{"compound": "AlCuPdY3Mg3", "space_group": "P3", "system": "neutral magnesium-site vacancy, 27-atom cell, chemical potentials of the pure elements", "method": "SevenNet-0 (machine-learned potential)", "E_f [eV]": 1.14}
{"compound": "MoSi2-type Au2Al", "space_group": "I4/mmm", "system": "(101) surface, 12.4 Å film", "method": "vdW-DF", "remark": "doubtful: it includes the strain energy of another functional's geometry", "surface energy γ [J/m2]": 0.97}
{"compound": "Ba2CuPd5O8", "space_group": "P-4m2", "method": "PBEsol+DMFT", "maximum dynamically screened moment of a d shell in the paramagnetic state [μ_B]": 0.139, "maximum short-time (τ = 0) d-shell moment [μ_B]": 0.979, "QP mass enhancement": 1.267}
{"compound": "Sr5N2Se2", "space_group": "C2/m", "method": "PBEsol", "formation energy [eV atom⁻¹]": -1.21}
{"compound": "(110)-oriented RuSc4Mg3 surface", "space_group": "P4/mmm", "system": "d_slab = 11.4 Å", "method": "PBEsol", "remark": "doubtful", "density of states within about 0.2 eV of the Fermi energy [states/eV per atom]": 1.175}
{"compound": "wurtzite-derived Mg2PN3", "system": "iron incorporated on the phosphorus sublattice, 1 of 6 replaced", "method": "PET-OMat-S (machine-learned potential)", "ΔE_sub [eV]": 3.99}
{"compound": "full-Heusler SnNi2Ti", "system": "tantalum incorporated on the titanium sublattice, 1 of 8 replaced", "method": "r2SCAN", "density of states within about 0.4 eV of the Fermi energy [states/eV per atom]": 0.576}
{"compound": "LaSr2SbO6", "space_group": "P21/c", "system": "neutral strontium-site vacancy, 40-atom cell, chemical potentials of the pure elements", "method": "r2SCAN+rVV10", "E_f [eV]": 9.38}